crystal, case, functional, remark, result
amorphous Ta2O5 with 4.7 OH per nm², "surface O atom (bonded to H and Ta, and to Hf of the adsorbate; donating an H bond to O; 1.1 Å below the adsorbate-free surface's top heavy atom) beside the adsorbed product of the step O-Hf(NEtMe)3* + H2O → O-Hf(NEtMe)2(OH)* + HNEtMe (earlier: Hf(NEtMe)4 binds at O-H and loses NEtMe as HNEtMe), coverage 0.79 per nm²", r²SCAN+rVV10, "one small patch, and a learned potential made the glass; the surface is metastable, as it has a lower form; the product may have lower forms", d(O–H) 0.97 Å; d(O–Ta) 2.08 Å; O–Hf bond length to the adsorbate 2.15 Å; H···O distance as donor D in D–H···O 2.18 Å
"Ge(100)-(2×1), with one OH and one H on each dimer, and every OH on the same side of the row", "surface O atom (bonded to H, and to Si of the adsorbate; donating an H bond to O; 0.1 Å below the adsorbate-free surface's top heavy atom; one of 2 alike) beside reacted SiH2I2 (split into H3IO2Si (with H2O2 from the slab, with no bond to the surface), H (on Ge) and I (on Ge)), coverage 0.78 per nm²", r²SCAN+rVV10, other products may be lower, d(O–H) 0.98 Å; O–Si bond length to the adsorbate 1.62 Å; H···O distance as donor D in D–H···O 1.74 Å
hydroxylated monoclinic ZrO2 (-111) facet with 4.5 μ-OH groups per nm², "surface O atom (bonded to H and Zr, and to Hf of the adsorbate; 0.2 Å above the adsorbate-free surface's top heavy atom) beside intact adsorbed Hf(NMe2)4, surface coverage 0.75 nm⁻²", r²SCAN+rVV10, a bond of the surface opens, d(O–H) 0.96 Å; d(O–Zr) 2.17 Å; O–Hf bond length to the adsorbate 2.16 Å
"(0001) face of hexagonal-phase La2O3 after hydroxylation, with OH at an areal density of 10.0 nm⁻²", "surface O atom (bonded to H and 2 La, and to Ti of the adsorbate; 0.1 Å above the adsorbate-free surface's top heavy atom) beside the adsorbed product of the step O-Ti(NMe2)3* + H2O → O-Ti(NMe2)2(OH)* + HNMe2 (earlier: Ti(NMe2)4 binds at O-H and loses NMe2 as HNMe2), surface coverage 0.83 nm⁻²", r²SCAN+rVV10, "one of several forms of this termination; the surface is metastable, as it has a lower form; the product may have lower forms", d(O–H) 0.96 Å; O-La bond length (min) 2.55 Å; largest bond length d(O–La) 2.64 Å; O–Ti bond length to the adsorbate 2.11 Å
hydroxylated anatase TiO2(001) surface (4.7 terminal OH/nm²), "O atom (bonded to H and O; donating an H bond to O) of intact adsorbed H2O2, surface coverage 0.78 nm⁻²", r²SCAN+rVV10, the real surface's full reconstruction is left out, d(O–H) 0.98 Å; O-O bond distance 1.44 Å; H···O distance as donor D in D–H···O 1.88 Å; height relative to the topmost heavy atom of the surface before adsorption 1.1 Å
amorphous SiO2 with 2.1 OSiMe3 and 2.1 OH per nm², "surface O atom (bonded to H and Si, and to Hf of the adsorbate; donating an H bond to O; 3.8 Å below the adsorbate-free surface's top heavy atom) beside reacted Hf(OMe)4 (turned into C4H13HfO4 (with H from the slab, on O)), coverage 0.69 per nm²", r²SCAN+rVV10, "one small patch, and a learned potential made the glass; the surface is metastable, as it has a lower form; other products may be lower", d(O–H) 0.97 Å; d(O–Si) 1.65 Å; O–Hf bond length to the adsorbate 2.43 Å; H···O distance as donor D in D–H···O 2.07 Å
fluorinated monoclinic HfO2(001) with 7.6 × 10¹⁴ bridging F atoms/cm², "surface O atom (bonded to H and 2 Hf; 0.2 Å below the adsorbate-free surface's top heavy atom) beside reacted HCl (split into Cl (on Hf) and H (on O)), surface coverage 0.95 nm⁻²", r²SCAN+rVV10, "one of several forms of this termination; the surface is metastable, as it has a lower form; other products may be lower", d(O–H) 0.97 Å; O-Hf bond length (min) 2.08 Å; largest bond length d(O–Hf) 2.12 Å